Simulation summary

Calculations on Mn at an interstitial site (Mn_i) in diamond cubic Si (Fd-3m) (charge 0, spin 3/2, about C3v symmetry, nucleus: Si with 4 Si at 2.35 to 2.36 Å, 5.94 Å from the atom with the most spin, mean of 3 alike) with r2SCAN on HSE06 geometries yield a net spin on the atom (in its Voronoi cell) of 0.000 electrons.
With r2SCAN on HSE06 geometries, we obtain for the Si vacancy (V_Si) in HfSiO4 (I41/amd) (charge -1, spin 1/2, about C1 symmetry, nucleus: O with 2 Hf at 1.95 to 1.96 Å, 2.49 Å from the atom with the most spin) a net spin on the atom (in its Voronoi cell) of 0.042 electrons.
With DD-PBE0 on HSE06 geometries, we obtain for the N–H complex (N_O–H_i) in m-HfO2 (charge -1, spin 1/2, on the O site with 3 Hf at a mean 2.08 Å, about C1 symmetry, nucleus: Hf with 7 O at 2.02 to 2.26 Å, 3.31 Å from the atom with the most spin) (remark: this charge is never the stable one) a net spin on the atom (in its Voronoi cell) of 0.075 electrons.
Calculations on O on N's site next to P on Si's site in beta-Si3N4 (P63/m) (charge -1, spin 1/2, on the N site with 3 Si at a mean 1.73 Å, about C1 symmetry, nucleus: Si with 4 N at 1.72 to 1.74 Å, 2.58 Å from the atom with the most spin) with PBEsol on HSE06 geometries (remark: this charge is never the stable one) yield a net spin on the atom (in its Voronoi cell) of 0.047 electrons.
With DD-PBE0 on HSE06 geometries, we obtain for the As–O complex (As_Si–O_i) in 4H-SiC (4H polytype, charge 0, spin 1/2, on the quasi-cubic site of Si, about C1 symmetry, nucleus: C with 4 Si at 1.86 to 1.88 Å, 1.86 Å from the atom with the most spin) (remark: this charge is never the stable one; probably depends on the cell's size) a net spin on the atom (in its Voronoi cell) of 0.025 electrons.
Calculations on the H–O complex (H_i–O_i) in alpha-quartz SiO2 (charge 0, spin 1/2, about C1 symmetry, nucleus: Si with 4 O at 1.60 to 1.61 Å, 2.9 Å from the atom with the most spin) with HSE06 yield a net spin on the atom (in its Voronoi cell) of -0.001 electrons and a net p spin on the atom (in its PAW sphere) of -0.001 electrons.
With DD-PBE0 on HSE06 geometries, we obtain for the P vacancy (V_P) in zinc-blende GaP (charge 0, spin 1/2, about Cs symmetry, nucleus: P with 4 Ga at 2.35 to 2.39 Å, 4.54 Å from the atom with the most spin, mean of 2 alike) (remark: this charge is never the stable one) a net spin on the atom (in its Voronoi cell) of 0.026 electrons.
With HSE06, we obtain for the vacancy–H complex (V_N–H_i) in sinoite (Si2N2O) (charge -1, spin 1/2, about C1 symmetry, nucleus: Si with 1 O at 1.65 Å, 2 N at 1.75 to 1.77 Å and 1 Si at 2.52 Å, 3.11 Å from the atom with the most spin) (remark: this charge is never the stable one) a net spin on the atom (in its Voronoi cell) of 0.145 electrons, a net s spin on the atom (in its PAW sphere) of 0.040 electrons, a net p spin on the atom (in its PAW sphere) of 0.051 electrons and a net d spin on the atom (in its PAW sphere) of 0.003 electrons.
Calculations on Ti on Hf's site in HfZrO4 (Pc) (polar orthorhombic phase, Hf and Zr in alternate (001) planes, charge -2, spin 1, about C1 symmetry, nucleus: Hf with 7 O at 2.06 to 2.23 Å, 3.46 Å from the atom with the most spin) with PBEsol on HSE06 geometries yield a net spin on the atom (in its Voronoi cell) of 0.017 electrons.
With HSE06, we obtain for the W–vacancy complex (W_In–V_In) in ZnGaInO4 (P2/m) (Ga and Zn ordered in rows, charge +2, spin 1, on the In site with 6 O at a mean 2.19 Å and the In site with 6 O at a mean 2.19 Å, about C2 symmetry, nucleus: W with 6 O at 1.80 to 2.07 Å, part of the defect, 5.2 Å from the atom with the most spin) a net spin on the atom (in its Voronoi cell) of 0.000 electrons.
With r2SCAN on HSE06 geometries, we obtain for a C vacancy (V_C) in diamond (C) (charge +1, spin 1/2, about C2v symmetry, nucleus: C with 4 C at 1.53 to 1.55 Å, 2.42 Å from the atom with the most spin, mean of 2 alike) a net spin on the atom (in its Voronoi cell) of 0.033 electrons.